DFT results

Task: estimate the HISS result for an interface-adjacent O vacancy for o-Hf$_{0.5}$Zr$_{0.5}$O$_2$(100) on a-SiO$_2$ (z = 1.9 Å into a-SiO$_2$ (z = 0 at interface 1), bonding neighbors: 2 Si) (remark: one site in one model; the defect moves or rebonds away from this site; a nearby site is lower; a lower state of another sort isn't counted; not converged with the cell's size; the same calculation in HSE06 missed its lab check).
Answer: (+2/0) charge transition level above the VBM of orthorhombic Hf$_{0.5}$Zr$_{0.5}$O$_2$ 3.02 eV